Calculated properties

A surface Ru atom (bonded to H and 9 Ru; 1.2 Å below the adsorbate-free surface's top heavy atom) beside intact adsorbed Pt(MeCp)Me3 on 0.25 ML O(hcp)/Ru(0001)-(2×2) (θ = 0.99 nm⁻²) was studied in r²SCAN on r²SCAN+rVV10 geometries (remark: partly dissociated, with a bond stretched by over 18%), where its ground-state Bader charge of Ru equals 0.05 e and its Bader charge on core-ionised Ru, counting the hole's positive charge equals -0.23 e. Ru_{N} in N3Ta4 (I4/mmm, No. 139) (NaCl-type lattice with ordered vacancies, most favourable of the nonequivalent sites) was studied in r2SCAN meta-GGA, where its Ru Bader charge equals -1.66 e, its Ru magnetic moment equals 0 μB, its defect relaxation volume equals 15.3 Å3 and its d_min(Ru-Ta) equals 2.37 angstrom.